First-principles data

We ran vdW-DF-C09 on Pb$_2$SnCs$_3$Br$_9$ [P$\bar{3}$m1, #164] and found that its conduction-band effective mass is 0.15 m_e.
We ran PBEsol on KRb2AsCl3F3 [Fmm2] (remark: doubtful) and found that its conduction-band effective mass is 1.19 m_e.
We ran PBE on a neutral Sb vacancy in NaTlSb2Te4 [P-1] (32-atom cell, from the pure elements) (remark: doubtful: it includes the strain energy of another functional's geometry) and found that its defect formation energy is 1.59 eV.
When Ga$_3$In$_3$As$_5$P [Cm, #8] is calculated with MACE-MPA-0 (machine-learned potential), the Voigt–Reuss–Hill shear modulus is 24.95 GPa, the Hill-averaged Young's modulus is 65.13 GPa, the max. Γ phonon freq. (computed cell) is 298.1 cm⁻¹ and the mixing energy relative to InGaAs$_2$ and InGaP$_2$ in the R3m structure is 3.386 meV atom⁻¹.
We ran PBEsol on a Pd$_2$LaGe$_2$(1 0 0) slab [I4/mmm, #139] (6.5 Å film) and found that its average DOS within approximately ±0.2 eV of the Fermi level is 0.861 states/eV per atom.
We ran WC on a BiPtHf(1 1 0) slab [I4mm, #107] (7.2 Å film) and found that its WF is 4.03 eV.
We ran SevenNet-0+D3(BJ) (machine-learned potential) on a neutral Mo vacancy (next to 6 Se) in MoSSe [P-6m2] (24-atom cell, from the pure elements) and found that its defect formation energy is 3.76 eV.
We ran HSE06@PBE on a freestanding sheet of MoWS$_2$Te$_2$ [Cm, #8] (1 layer) (remark: doubtful) and found that its ionization potential (IP) is 4.57 eV.